Calculations on a (100) film of CaBGeP (about 8 Å thick (on the ordered crystal's own axes), with Zr for the outermost Ge) with PBE yield an ionization energy of 3.2 eV.

Calculations on an InAl2AsBi2(010) slab in No. 8 (8.9 Å thick film) with PBE yield an electron affinity of 3.7 eV.

Calculations on PdP2 in No. 15 with PET-OMat-S (machine-learned potential) yield a formation energy of -0.5 eV/atom.

With PBEsol, we obtain for Cd2Mg5Hg3S8TeSe in No. 6 a mean electron effective mass of 0.13 m_e.

With PBEsol, we obtain for a MgZnSSe(11-20) slab in No. 156 (4.0 Å thick film) an electron affinity of 3.3 eV.

Calculations on the point defect Pb_In in LuAu2In in No. 225 (1 in every 8 substituted) with PBE yield a lattice constant a of 6.953 Å, a mean distance from the doped site to its 8 nearest neighbours of 3.095 Å and a change in volume per atom of 0.893 %.

Calculations on InGa2SbAs2 in P3m1 with LDA yield a lattice constant a of 4.178 Å and a lattice constant c of 10.25 Å.

With PET-MAD-S 1.6 (machine-learned potential), we obtain for a fcc Ag(001) slab (6.2 Å thick film) a surface energy of 1.0 J/m2. Measurements on Ag (Fm-3m) find a mean surface energy of 1.14 J/m².

Calculations on an ordered W0.5Mo0.5Si2(010) slab in No. 65 (11.7 Å thick film) with PBEsol yield a surface energy of 2.7 J/m2.

Calculations on the point defect Os_Si⁰ in FeSi-type OsSi (supercell of 32 atoms, under silicon-rich conditions) with PET-OMat-S (machine-learned potential) yield a formation energy of 3.8 eV.

Calculations on an ordered Sn0.5Ge0.5O2(010) slab in No. 14 (9.3 Å thick film) with PW91 yield an ionization energy of 8.2 eV.

With PBEsol, we obtain for an Au4Ag(001) slab in No. 71 (14.7 Å thick film) (remark: doubtful: it includes the strain energy of another functional's geometry) a surface energy of 1.2 J/m2.